Simulation summary

crystal	space group	system	method	result
SrMgGe	Pnma	(101) surface, ending in SrGe over Sr, from the bulk band edges	r2SCAN	conduction band minimum below the vacuum level 2.2 eV
Ni2La3As2N3	I4/mmm	(001)-oriented surface, top layer N, then La	r2SCAN	vacuum work function 2.2 eV
Mg2Ga2SeS4	P-3m1	-	r2SCAN+rVV10 with HSE06 band edges	p-type doping limit above the VBM 0.09 eV; n-type doping limit below the CBM 0.35 eV
AlCuTeS	Cc	(010)-oriented surface, top layer Al, then TeS	r2SCAN	shift of the outer Al atoms toward the vacuum, relative to the slab midplane -0.68 Å